Calculated properties

Crystal & Space group & Case & Functional & Remark & Result \\
\hline
Cr on Mo's site beside O on S's site in free-standing monolayer 2H-MoS2 & - & - & HSE06 & not checked against measurements & complex binding energy (positive if bound) for neutral pair from neutral constituents -0.01 eV \\
clean (110) surface of RuAl & - & O atom (in C6H15O3Si; bonded to C and Si, and to Al of the surface) of reacted Si(OEt)4 (split into C6H15O3Si (on Al and Ru) and C2H5O (on Al and Ru)), surface coverage 1.00 nm⁻² & RPBE ΔSCF on r2SCAN+rVV10 geometries & its lab check passed, but had no case like this; other products may be lower & oxygen 1s electron binding energy below the Fermi level after calibration against a single experimental peak 532.29 eV \\
gaseous YI3 & - & name: yttrium triiodide & B2GP-PLYP-D3(BJ)//ωB97X-D3(BJ) & not checked against measurements & IE_v 9.38 eV; adiabatic ionisation potential (AIP) 8.97 eV; electron affinity (adiabatic) 1.81 eV \\
amorphous-phase InGaZnO$_{4}$ & - & O atom (bonded to 1 In, 2 Ga and 1 Zn; to 2 Ga and 1 Zn without the defect; 3.08 Å from the defect) at interstitial H (charge -1; as a hydroxyl; nearest metals Ga at 2.4 Å, Ga at 2.5 Å, Ga at 2.7 Å, In at 2.8 Å and Ga at 2.9 Å) & r2SCAN & such values missed their lab check; a learned potential made the glass; it may ionize in a larger cell; metals trap two of the electrons, and in HSE06 such forms are almost never as stable as charge +1 & NQCC C_Q for ¹⁷O -1.77 MHz; electric field gradient asymmetry parameter 0.68 \\
the gas-phase dissociative ionization e⁻ + PBr2 → PBr + Br⁺ + 2 e⁻ & - & - & ωB97M-V//ωB97X-D3(BJ) & not checked against measurements & reaction threshold energy from thermochemistry at 0 K 14.37 eV \\
(OH + H)/Ge(100)-(2×1) with one pair on every dimer and all pairs oriented alike along the row & - & band of the rock of CH3 bonded to Si (the highest in wavenumber of 3 such; 3 modes per cell) at the reacting site after the step O-H* + SiMe3(NMe2) → O-SiMe3* + HNMe2, 1.3 nm² per periodic cell & rev-vdW-DF2 & not checked against measurements; the product may have lower forms & infrared intensity I$_{⊥}$ (per cell, field perpendicular to the surface plane) 9.3 km/mol \\
amorphous Zr2Al2O7 & - & reaction Al-O + HF → Al-F + H-O of one molecule with one Al-O bond, at one 1.75 Å bond picked for a low transition state, with the attacked Al bonded to 4 O, and the leaving O to 2 Al and 1 Zr at angles of 108° and 112° to the bond & PBE0-D3(BJ) on r2SCAN+rVV10 geometries & a learned potential made the glass & computed supercell bandgap at the Γ point prior to insertion of the molecule 6.10 eV \\
homogeneous gas reaction in which TaF$_{5}$ and BCl$_{3}$ swap ligands to yield TaClF$_{4}$ and BCl$_{2}$F & - & - & PBE0-D3(BJ)//ωB97X-D3(BJ) & not checked against measurements & enthalpy change from reactants to products at 298 K -29.6 kJ/mol \\
GaAs & #216 & intrinsic SF on (111), normal strain of +3% across the plane (positive = tensile), σ$_{⊥}$ held at the resulting value and its work included, one per 47 Å in a periodic cell & TASK on r2SCAN geometries & not checked against measurements; a shift away from the gap comes only from the repetition & computed bandgap narrowing 0.009 eV; valence-band offset relative to the perfect crystal (positive when the edge is higher) 0.016 eV; CBM shift relative to the perfect crystal 0.007 eV \\
α-Al$_{2}$O$_{3}$(0001), hydroxylated, 15.3 bridging OH groups/nm² & - & reaction O-H* + (O)2AlCl* → (O)3Al* + HCl (later ligand exchange; following O-H* + AlCl3 → O-AlCl2* + HCl and then O-H* + O-AlCl2* → (O)2AlCl* + HCl; the grafted Al is bonded to two O and one OH of the surface), in-plane supercell area 1.37 nm² & r2SCAN+rVV10 & the saddle covers only part of the step & zero-point correction to the activation barrier -0.08 eV \\
amorphous In-Ga-Zn-O (In:Ga:Zn = 5:1:6) & - & O atom (bonded to 4 In at 2.09 to 2.45 Å), quenched, defect-free, sample ID 3 & r2SCAN with semicore states & such values missed their lab check; a learned potential made the glass & NQCC C_Q for ¹⁷O -2.49 MHz \\
A-La$_{2}$O$_{3}$ & - & diffusion of La-site Mg via La vacancies, path: the lowest for long-range travel within one plane, charge -4 & PBEsol & the pair may not be bound; not checked against measurements & barrier height for migration 1.52 eV \\
orthorhombic Pca2_1 HfO$_{2}$ with Y and Si on 6.25% and 3.12% of the cation sites and compensating V_O on 1.56% of the O sites & - & zero external stress, one Hf$_{29}$Y$_{2}$SiO$_{63}$ SQS supercell, one domain, index 1 for the long axis and 3 for the polar axis, pointing along P relative to fluorite & HSE06 & not checked against measurements & C$_{11}$ 333 GPa; C$_{22}$ 381 GPa; C$_{33}$ 393 GPa; C$_{23}$ 125 GPa; C$_{13}$ 104 GPa; C$_{12}$ 125 GPa \\
third intermediate in the aqueous cleavage of the Si-N bond of Si(OSiH3)2(NH2)-NHSiH3 (a cluster model of silicon oxynitride) by HF2⁻ & - & 3 further explicit waters, etchant at 1 mol/L, associative path; at this point: adduct & B3LYP-D4/C-PCM & - & distance between the central Si and the leaving N 1.944 Å \\
slab model of the orthorhombic Pca21 ZrO$_{2}$ (110) surface (free-standing, 8 cation layers) & - & polarization axis c, +3% applied biaxial strain, adsorbate-free & r2SCAN on r2SCAN+rVV10 geometries & not checked against measurements & surface formation energy (mean of both faces, relative to the equally strained crystal) 1.51 J m-2; ΔE vs. unstrained bulk m-phase (P21/c) 574.5 meV per cation; parent-crystal energy at the film's strain, referenced to the bulk monoclinic P21/c phase at zero strain 109.4 meV per cation; abs. face-to-face vacuum-level offset 0.00 eV \\
atomic O adsorbed on Rh(111) precovered with 11.9 O per nm² & - & 1.01 nm² cell & RPBE//rev-vdW-DF2 & the same calculation in rev-vdW-DF2 missed its lab check on clean surfaces & E$_{f}$ (vs. H$_{2}$O(g), H$_{2}$(g)) 1.95 eV; change in adsorption energy relative to the clean surface (positive = weaker binding) 1.34 eV \\
gas-phase reaction WF2Cl4 → WFCl4 + F & - & - & a collision-limit estimate on r2SCAN-D4//PBE0-D3(BJ) & not checked against measurements & upper limit of log10 k∞ (k∞ in s⁻¹) at 200 °C -27.6; upper limit of log10 k∞ (k∞ in s⁻¹) at 300 °C -19.6; upper limit of log10 k∞ (k∞ in s⁻¹) at 400 °C -14.1 \\
gas-phase DEA reaction InOBr + e⁻ → InO⁻ + Br & - & - & B2GP-PLYP-D3(BJ)//ωB97X-D3(BJ) & not checked against measurements & reaction threshold energy from thermochemistry at 0 K 0.46 eV \\
Ru & #194 & impurity-diffusion jump of one zirconium atom into a neighboring ruthenium vacancy, hop length 2.64 Å, hop vector (0.33, 0.67, 0.5) in units of the lattice vectors a, b, c & r2SCAN + a wind-force scattering model & this method missed its lab check; its sign is often wrong in transition metals & electron-wind coefficient K = Z*$_{wind}$ ρ for current along the jump (negative for a push along the electron flow) 82 μΩ cm; product of resistivity and wind effective charge number, K, current along the c axis (negative if the atom is pushed with the electrons) 73 μΩ cm; electron-wind parameter K, effective wind charge number multiplied by resistivity, current in the basal plane perpendicular to c (negative sign: push along the electron flow) 98 μΩ cm \\
Ti-doped β-Ga$_{2}$O$_{3}$ (C2/m, 2.5% of Ga sites substituted, 9.5×10²⁰ cm⁻³) & - & periodically repeated neutral dopants, site with 6 O neighbors, r2SCAN lattice constants of the pristine host, no SOC & LAK on r2SCAN geometries & not checked against measurements; dopant states pin the Fermi level, so the carrier count is an estimate & mean energy of the lowest minority-spin Ti d level in the conduction band (above the valence band edge) 5.30 eV; bottom of the lowest minority-spin Ti d level in the conduction band (above the valence band edge) 5.17 eV; top of the lowest minority-spin Ti d level in the conduction band (above the valence band edge) 5.40 eV; filling of the lowest minority-spin Ti d level in the conduction band 0.0 %; share on Ti of the lowest minority-spin Ti d level in the conduction band 77 % \\
PF$_{5}$ on α-cristobalite SiO$_{2}$(101) with 4.9 single silanols per nm² & - & not dissociated, surface concentration 0.61E14 cm-2 & ωB97M-V//r2SCAN+rVV10 & the same calculation in r2SCAN+rVV10 missed its lab check; at best metastable, as a reacted form is lower in r2SCAN+rVV10 & adsorption energy (negative if bound) -0.55 eV \\
amorphous SiBCN with 8% H (modelled as Si28B24N54C8H10) & - & reaction B-N + H2O → B-OH + H-N of one molecule with one B-N bond, at one 1.43 Å bond picked as typical, with the attacked B bonded to 3 N, and the leaving N to 3 B at angles of 111° and 123° to the bond, with the molecule beside it, before it reacts & r2SCAN+rVV10 & the glass is a bond-switching model & leaving-group distance d(B–N_lg) at the attacked B 1.43 Å; B(attacked)–O(molecule) distance 3.61 Å; distance d(O–H) between the molecule's O and the H being transferred 0.97 Å; distance between the leaving-group nitrogen and the transferring hydrogen 4.04 Å \\
H$_{2}$ adsorbed on F-precovered Ir(111) with 7.8 F atoms per nm² & - & slab cell with a surface area of 1.03 nm² & RPBE//rev-vdW-DF2 & the same calculation in rev-vdW-DF2 missed its lab check on clean surfaces; an adsorbed state may be short-lived; it binds differently on the clean surface & change in adsorption energy relative to the clean surface (positive = weaker binding) -0.49 eV \\
conversion of adsorbed Al(CH$_{3}$)$_{2}$Cl and adsorbed ScI$_{3}$ into adsorbed Al(CH$_{3}$)$_{2}$ClI and adsorbed ScI$_{2}$ on Al/Sc-terminated Al$_{3}$Sc(111) & - & - & RPBE//rev-vdW-DF2 & only an estimate, as no saddle converged & reaction barrier referenced to the separately adsorbed reactants 1.56 eV \\